Formula  System  Method  Remark  C11 [GPa]  C22 [GPa]  C33 [GPa]  C23 [GPa]  C13 [GPa]  C12 [GPa]
polar Pca2₁ phase of ZrO2 with 6.25 cat.% Sc and 3.12 cat.% W  stress-free, one quasi-random Zr29Sc2WO64 cell, single domain, axis 1 the long one and 3 along the polarization as counted from fluorite  LDA  not checked against measurements  387  386  368  130  122  158
Gd,F-codoped polar orthorhombic Hf0.5Zr0.5O2 (Pca2₁) with Gd on 12.5% of cation sites and F on 6.25% of anion sites  stress-free, one quasi-random Hf14Zr14Gd4O60F4 cell, single domain, axis 1 the long one and 3 along the polarization as counted from fluorite  HSE06  not checked against measurements  338  380  374  129  102  133